Computed values

Formula & System & Method & Remark & Result \\
\hline
SiO2(101) (α-cristobalite, 4.9 F/nm²) & etch step (*O)3SiF + HF(g) + NH3(g) → (*O)2SiF2 + *OH + NH3(g) (HF breaking the Si-O back bond, with NH3 as the proton's relay), 1.63 nm² cell & rev-vdW-DF2//r²SCAN+rVV10 & not checked against measurements & co-adsorption energy of both molecules before reaction (negative if bound) -1.05 eV; reaction energy (from the separated reactants to the separated products) -0.30 eV; reaction energy (from the separated reactants to the adsorbed products, before desorption) -0.73 eV; desorption energy of the gaseous product 0.43 eV \\
Si0.5Ge0.5(100)-(2×1), with one H on each dimer atom & etch step (*Ge)SiF3 + HF(g) + H2O(g) → *GeH + H2O(g) + SiF4(g) (HF breaking the last Si-Ge back bond, with H2O as the proton's relay; once the site has reacted with 2 HF), at a site where one Si atom starts bonded to F at 1.58, F at 1.59, F at 1.59, Ge at 2.37 Å, 1.22 nm² cell & ωB97M-V//r²SCAN+rVV10 & not checked against measurements; one random arrangement of the alloy & co-adsorption energy of both molecules before reaction (negative if bound) -0.80 eV; reaction energy (from the separated reactants to the separated products) -1.29 eV; reaction energy (from the separated reactants to the adsorbed products, before desorption) -1.85 eV; desorption energy of both gaseous products 0.55 eV \\